Experimentally, NbS2 (P63/mmc) has a = 3.31, c = 11.89 Å (2H). With r2SCAN+rVV10, we obtain for 2H-NbS2 (P63/mmc) a lattice parameter a of 3.339 angstrom and a c of 12.03 angstrom.
Calculations on the Al_In defect (4-fold site) in brownmillerite barium indate (on 1 of 8 sublattice sites) with r2SCAN yield a lattice parameter a of 16.37 angstrom, a b-axis lattice constant of 6.155 angstrom, a c of 5.981 angstrom, an average nearest-neighbor distance at the 4-coordinate dopant site of 1.794 angstrom and a volumetric strain based on volume per atom of -1.987 %.
Calculations on the P_C defect (next to 3 Mo and 3 Nb) in Nb2Mo2AlC3 (P6_3/mmc, #194) (16.7% P doping) with r2SCAN yield a lattice parameter a of 3.106 angstrom, a c of 24.80 angstrom, an average nearest-neighbor distance at the 6-coordinate dopant site of 2.577 angstrom and a volumetric strain based on volume per atom of 3.825 %.
With r2SCAN, we obtain for the Sb_Pb defect in MgRuPb2O6 (C2/m, #12) (on 1 of 6 sublattice sites) a lattice parameter a of 9.619 angstrom, a b-axis lattice constant of 5.609 angstrom, a c of 5.668 angstrom, an average nearest-neighbor distance at the 5-coordinate dopant site of 2.153 angstrom and a volumetric strain based on volume per atom of 1.375 %.